Calculated properties

compound  space group  method  heat of formation [eV/atom]
tetragonal CaSnNb₂O₈  I-4m2, #119  r2SCAN  -2.6